According to AM05, MoNb2Ta3 [Cmmm] (remark: doubtful: it includes the strain energy of another functional's geometry) has a mixing energy relative to Nb5Mo and Ta5Mo in the Cmmm structure of -15.73 meV atom⁻¹.